Simulation summary

formula & space group & case & theory & remark & result \\
\hline
Mo$_{5}$Se$_{8}$Te$_{2}$ & - & neutral point defect V$_{\mathrm{Se}}$ (site 7 of 8) in a sheet, periodic cell with 30 atoms & r²SCAN & - & ionization energy 5.31 eV \\
RhTiP & P31m, trigonal & point defect As$_{\mathrm{P}}$ (next to 6 Rh and 3 Ti), 1 out of 9 & PET-OMAD-S (machine-learned potential) & - & energy of substitution 1.08 eV \\
InCr4NiSe8 & F-43m & neutral Cr vacancy, 28-atom cell, from the pure elements & PBEsol & doubtful & ΔE$_{f}$ 1.57 eV \\
Ag2ZnI4 & Pmn21 & Ga substituting for Zn, 1 in 4 & r²SCAN & - & energy of substitution 1.30 eV \\
CuAu$_{3}$ (0001) & P6$_{3}$/mmc, hexagonal & 11.7 Å thick film & PBEsol & - & work function Φ 5.27 eV \\
PtFe$_{2}$ (001) & I4$_{1}$/amd, tetragonal & 5.6 Å thick film & MACE-MPA-0 (machine-learned potential) & - & specific surface energy 1.78 J m-2 \\
CoIr$_{3}$ (100) & I4/mmm, tetragonal & 7.5 Å thick film & mBEEF & - & magnetic moment per atom 0.66 μ_B/atom \\
FeCo7Ni2 & P3m1 & - & MGGAC & - & near-Fermi-level density of states (DOS, window half-width ≈ 0.4 eV) 0.712 states/eV per atom; degree of spin polarisation around E$_{F}$ -64.81 %; largest atomic spin magnetic moment 2.810 Bohr magnetons \\
WC-type MoC & - & point defect Co$_{\mathrm{Mo}}$, 1 out of 18 & HSE06 & - & near-Fermi-level density of states (DOS, window half-width ≈ 0.4 eV) 0.178 states/eV per atom \\
TlGeVCl6 & P312 & - & N12 & doubtful: it includes the strain energy of another functional's geometry & ΔE$_{f}$ -1.00 eV atom⁻¹ \\
MoHfN$_{2}$ & P-6m2, hexagonal & point defect W$_{\mathrm{Hf}}$, 25% W substitution & TM & - & near-Fermi-level density of states (DOS, window half-width ≈ 0.4 eV) 0.444 states/eV per atom \\
Al$_{3}$Fe$_{8}$Nb & P3m1, trigonal & - & MS-B86bl & - & near-Fermi-level density of states (DOS, window half-width ≈ 0.4 eV) 0.743 states/eV per atom; degree of spin polarisation around E$_{F}$ -2.38 %; largest atomic spin magnetic moment 2.083 Bohr magnetons \\